Computed values

| Crystal | Space group | Case | Functional | γ_surf [J m-2] |
|---|---|---|---|---|
| SrCaPt (100) surface | Pnma | Sr termination above Ca | r2SCAN | 0.66 |
| ErSF (101) surface | P4/nmm | S termination above F | r2SCAN | 1.10 |
| V₅Te₈ (201̄) surface | C2/m | a half-occupied layer of V termination above Te | r2SCAN+rVV10 | 0.63 |
| CoAl₂Si₂ (001) surface | C2/m | Si termination above Al | r2SCAN | 0.76 |
| CrF₅ (chromium pentafluoride) | Pbcm | (010) surface plane, 2 F termination above F and Cr | r2SCAN+U+rVV10 | 0.13 |
| Co₃Ga (110) surface | Fm3̄m | Co₃Ga termination above Co₃Ga | r2SCAN | 1.90 |
| hcp gadolinium metal (101̄1) surface | - | Gd termination above Gd | r2SCAN | 0.95 |
| Zr₆FeGa₂ (0001) surface | P6̄2m | a half-occupied layer of Zr₃Fe termination above Zr₃Ga₂ | r2SCAN | 1.85 |
| CuHg₂GaSe₄ (001) surface | I4̄2m | a half-occupied layer of Hg termination above 2 Se | r2SCAN+rVV10 | 0.35 |
| Li₃As (lithium arsenide) | P6₃/mmc | (101̄0) surface plane, a half-occupied layer of Li termination above Li₂As | r2SCAN | 0.51 |
| LaMo₂SbO₉ (010) surface | C2/c | 2 Sb termination above 2 O, 2 O and 6 O | r2SCAN | 0.40 |
| CaAu₃Ga (110) surface | Pa3̄ | a half-occupied layer of Ca₂Ga₂ termination above Au | r2SCAN | 0.89 |
| C₆H₁₂N₂NiO₆ (101) surface | P2₁ | H (out of CH) termination above OH₃ (out of CONH₃), H, a half-occupied layer of H, H, CN (out of CONH₃), CN, CH, 2 H, C (out of CH) and Ni | r2SCAN+U+rVV10 | 0.29 |
| LaCuMgS₃ (001) surface | P2₁/m | S termination above MgS | r2SCAN | 0.48 |
| TmPtAl (101) surface | Pnma | TmPt termination above Tm | r2SCAN | 1.47 |
| SrSi2B2O8 | Pnma | (100) surface, ending in O (out of 3 O) over 2 B, 2 O (out of 3 O), 2 O, Sr, 2 O, 2 Si, O, O, 2 Si, 2 O, Sr, 2 O and 3 O | r2SCAN | 0.69 |
| Sc₃Hf₂Si₄ (110) surface | P4₁2₁2 | Sc₅Si₄ termination above 2 Si | r2SCAN | 1.59 |
| ordered Sn₀.₇₅Ge₀.₂₅Te (001) surface | P4/mmm | a half-occupied layer of SnTe termination above SnTe and GeTe | r2SCAN+rVV10 | 0.41 |
| A15 V₃Ir (100) surface | - | a half-occupied layer of V termination above V₂Ir | r2SCAN | 3.26 |
| Ag₂SO₃ (silver sulphite) | P2₁/c | (001) surface plane, O termination above Ag | r2SCAN | 0.37 |
| K₄Na₂Si₆O₁₅ (101̄) surface | C2/c | K termination above K, Na, O, O, O and Si | r2SCAN | 0.64 |
| K₃O(NO₂) | I4cm | (100) surface plane, K termination above O | r2SCAN | 0.30 |
| HgIn₄As₄Se (112̄0) surface | R3m | HgIn₄As₄Se termination above HgIn₄As₄Se | r2SCAN+rVV10 | 0.61 |
| LaOs₄B₄ (110) surface | P4₂/n | a half-occupied layer of La termination above B | r2SCAN | 2.19 |